DFT (r2SCAN) predicts that a (100)-oriented Hf3ZrN4 surface [Imm2, #44] (film thickness 6.3 Å) has a calculated bandgap of 0.00 eV.
DFT (PBE) predicts that a (10-10)-oriented ScInGa2O6 surface [P-3m1, #164] (film thickness 11.5 Å) has a calculated bandgap of 1.89 eV.
PBE0 predicts that Al3P2Sb [I-4m2] has a calculated bandgap of 2.30 eV.
DFT (r2SCAN) gives a (110)-oriented CsRb3 surface [Fm-3m, #225] (film thickness 8.0 Å) a calculated bandgap of 0.00 eV.
DFT (PBEsol) gives a (110) thin film of GaP (gallium monophosphide) (around 10 Å in thickness) a calculated bandgap of 0.86 eV.
PBE+D4 predicts that a (001)-oriented CdAs surface [Pbca, #61] (film thickness 8.2 Å) has a calculated bandgap of 0.70 eV.
LAK predicts that Mo2SSe3 [P2/m, #10] has a calculated bandgap of 0.85 eV.
hybrid DFT (HSE06) predicts that ZrTi2Si3O12 [P1] has a calculated bandgap of 5.89 eV.
optB88-vdW predicts that a (001) thin film of Hf3C2N (around 14 Å in thickness) has a calculated bandgap of 0.00 eV.
DFT (PBEsol) gives a (10-10)-oriented Mg2ZnO3 surface [P-3m1, #164] (film thickness 10.4 Å) (remark: doubtful: the gap is so narrow that the bands may be crossed or inverted) a calculated bandgap of 0.12 eV.
hybrid DFT (HSE06) predicts that K2PdBrCl3 [Amm2] has a calculated bandgap of 2.78 eV.
DFT (r2SCAN) gives Zn2SnGeO6 [Ima2, #46] a calculated bandgap of 2.22 eV.
DFT-LDA predicts that a sheet of Ga2SeS has a calculated bandgap of 1.81 eV.
DFT (PBEsol) predicts that In8SeS7 [Cm] has a calculated bandgap of 0.74 eV.
DFT-LDA predicts that a (001)-oriented rock salt cadmium monoxide surface (film thickness 18.8 Å) has a calculated bandgap of 0.00 eV. In the lab, CdO (Fm-3m) shows an optical gap of 2.29 eV (polycrystal, direct, Burstein-shifted, electron concentration 0.9 to 1.6e20 cm-3, photocurrent quantum yield spectra).
DFT (PBEsol) predicts that the (11-20) surface of Al2NP [R3m] (6.9 Å film) has a calculated bandgap of 1.33 eV.
LAK gives TaNbO5 [P2/m, #10] a calculated bandgap of 3.23 eV.
HSE06@PBE gives LuAlO3 (lutetium orthoaluminate) [R-3c, #167] a calculated bandgap of 6.86 eV.
r2SCAN+SOC gives the (11-20) surface of TaNbC2 [R-3m] (9.4 Å film) a calculated bandgap of 0.00 eV.
DFT-LDA gives a (010)-oriented surface of HfO2 (hafnium dioxide) [P2_12_12, #18] (film thickness 7.7 Å) a calculated bandgap of 2.06 eV. Measurements on bulk HfO2 (phase not stated) find a band gap of 6.0 eV.
DFT (PBE) gives W3MoSe5STe2 [Pm, #6] a calculated bandgap of 0.71 eV.
DFT-LDA gives a (11-20)-oriented SnSi3C4 surface [P3m1, #156] (film thickness 6.4 Å) a calculated bandgap of 0.70 eV.
HSE06@PBE gives a sheet of WMoS2Te2 [Cm] (2 layers) a calculated bandgap of 0.51 eV.
hybrid DFT (HSE06) predicts that a (001)-oriented surface of galena (lead sulphide) (film thickness 17.7 Å) has a calculated bandgap of 1.46 eV. In experiments on bulk PbS (galena, Fm-3m), the band gap is 0.4 eV.